Crystal & Case & Functional & Remark & Result \\
\hline
non-defect Al-O bond near the interface of a-SiO2 covered by a-Al2O3 & 0.1 Å into the amorphous Al2O3 from interface 2, total charge 0, reaction: Al-O + H2 → Al-H + H-O & hybrid DFT (HSE06) & one path at one site in one model; the bonds that change differ from those named; more than one step, with one saddle converged; not checked against measurements & energy of the transition state relative to the neutral site alone and H2 in the gas 2.35 eV \\
regular hafnium–oxygen bond near the interface of amorphous HfO2 deposited on amorphous SiO2 (model 2) & 0.9 Å into the amorphous HfO2 from interface 1, total charge 0, reaction: among the atoms of Hf-O + H2, a step that breaks Hf-O and H-H and forms Hf-O, Hf-H, Hf-O and O-H & RPBE & one path at one site in one model; a more direct path may be much lower; may include a change elsewhere in the stack; not checked against measurements & energy of the transition state relative to the neutral site alone and H2 in the gas 2.41 eV \\
regular bond between Si and O near the interface of amorphous SiO2 on β-phase Ga2O3(-201) & 1.7 Å into the amorphous SiO2 from interface 1, total charge 0, reaction: Si-O + H2 → Si-H + H-O & HISS & one path at one site in one model; the bonds that change differ from those named; an end point may not be fully relaxed; more than one step, with one saddle converged; not checked against measurements & energy of the transition state relative to the neutral site alone and H2 in the gas 1.84 eV \\
O vacancy near the interface of SiO2 on a Si0.5Ge0.5(001) layer strained to the Si lattice & 5.7 Å into the amorphous SiO2 from interface 1, total charge 0, reaction: Si-Si + H2 → Si-H + H-Si & r2SCAN+rVV10 & one path at one site in one model; not checked against measurements & energy of the transition state relative to the neutral site alone and H2 in the gas 2.15 eV; energy of the final state relative to the neutral site alone and H2 in the gas -1.22 eV \\